DFT results

compound	symmetry	case	method	remark	surface energy [J/m^2]	experimental value
TiTaRu2	P4/mmm	(110) face, film 4.3 angstroms in thickness	DFT-PBEsol	-	2.47	-
FeAl	Pm-3m	(110) face, film 16.3 angstroms in thickness	MEAM (force field)	-	1.67	-
alpha-cristobalite SiO2	P4_12_12	(001) face, film 8.5 angstroms in thickness	r2SCAN+rVV10	doubtful: it includes the strain energy of another functional's geometry	2.35	SiO2 (amorphous): mean surface energy 0.27 J/m² (surface enthalpy)
MgBi	P-6m2	(11-20) surface, 5.5 Å film	DFT-PBEsol	-	0.49	-
LaMnSi2	Cmcm	(001) face, film 4.0 angstroms in thickness	DFT-PBE	-	1.35	-
B27 TiSi	-	(100) face, film 9.7 angstroms in thickness	DFT-PBEsol	-	2.59	-
HfZrCN	P3m1	(11-20) face, film 9.6 angstroms in thickness	DFT-r2SCAN	doubtful: it includes the strain energy of another functional's geometry	2.92	-
IrPd	R-3m	(10-11) face, film 9.5 angstroms in thickness	PET-OMat-S (machine-learned potential)	-	1.84	-
Al	-	(110) face, film 11.4 angstroms in thickness	vdW-DF-cx	-	1.27	Al (Fm-3m): mean surface energy 0.98 J/m² (solid-vapor surface)
C49 HfSi2	-	(100) face, film 9.1 angstroms in thickness	DFT-r2SCAN	doubtful: it includes the strain energy of another functional's geometry	2.05	-
BaAl4	I4/mmm	(100) face, film 11.4 angstroms in thickness	DFT-r2SCAN	doubtful: it includes the strain energy of another functional's geometry	0.83	-
L10 MnGa	P4/mmm	(110) surface, 7.7 Å film	DFT-r2SCAN	doubtful: it includes the strain energy of another functional's geometry	1.27	-
Ta	Im-3m	(110) surface, 4.7 Å film	CHGNet 0.3.0 (machine-learned potential)	-	1.96	Ta (bcc, Im-3m): mean surface energy 2.9 J/m² (value for 0 K)
Cd2SSe	P3m1	(11-20) surface, 8.6 Å film	PBE+D3(BJ)	-	0.46	-
ordered GeS0.2Te0.8	Cm	(010) face, film 6.1 angstroms in thickness	DFT-PBE	doubtful: it includes the strain energy of another functional's geometry	0.30	-
Cd3SeTe2	P3m1	(11-20) surface, 4.5 Å film	DFT (LDA)	-	0.32	-
beta-Sn	I41/amd	(110) surface, 10.3 Å film	DFT-PBE	doubtful: it includes the strain energy of another functional's geometry	0.49	Sn (I41/amd): mean surface energy 0.685 J/m² (in Sn vapour, wire stretching)
CoNiSi4	R-3m	(11-20) surface, 5.7 Å film	DFT-PBE	doubtful: it includes the strain energy of another functional's geometry	1.65	-
ordered Zr0.5Ti0.5N	R-3m	(10-10) face, film 5.4 angstroms in thickness	DFT-PBE	-	2.50	-
CdHgSeTe	P3m1	(11-20) surface, 4.5 Å film	SevenNet-0 (machine-learned potential)	-	0.07	-
K2NaAlF6	Fm-3m	(110) surface, 5.7 Å film	DFT-r2SCAN	-	0.58	-
MgTa2O6	P42/mnm	(001) surface, 18.5 Å film	DFT-PBE	-	1.94	-
In2PSb	R-3m	(11-20) surface, 5.9 Å film	DFT-PBEsol	-	0.66	-
WC-type NbN	-	(11-20) face, film 7.4 angstroms in thickness	revPBE	doubtful: it includes the strain energy of another functional's geometry	2.84	-